DFT results

DFT-r2SCAN predicts that ReMoAu10 (space group No. 44) has a mean bond length at the Re site for 12-fold coordination of 2.868 angstrom.